## amorphous SiO2 with 4.1 F per nm², with adsorbed O2, non-dissociative adsorption, θ = 0.69 nm⁻²
RPBE-D3//r2SCAN+rVV10 results
remark: not checked against measurements; one small patch, and a learned potential made the glass; the surface is metastable, as it has a lower form
binding energy to the surface (negative if bound): -0.12 eV

## SiHMe3 adsorbed on Si(100)-(2×1), with one Cl on each dimer atom, non-dissociative adsorption, θ = 0.85 nm⁻²
r2SCAN+rVV10 results
remark: not checked against measurements
binding energy to the surface (negative if bound): -0.28 eV

## HCl(ads) on β-Si3N4(0001), surface termination 6.0 NH2/nm² + 6.0 NH/nm², non-dissociative adsorption, θ = 0.67 nm⁻²
CCSD(T)-corrected RPA+rSE//r2SCAN+rVV10 results
remark: not checked against measurements; at best metastable, as a reacted form is lower in r2SCAN+rVV10
binding energy to the surface (negative if bound): -0.13 eV

## NH3 adsorbed on Ru(0001) with an O precoverage of 5.9 nm⁻², 1.02 nm² of surface per periodic cell
rev-vdW-DF2 results
remark: this method missed its lab check on clean surfaces
ΔE_ads (negative for stable adsorption): -1.56 eV
ΔΔE_ads vs. clean surface (positive = weaker binding): -0.37 eV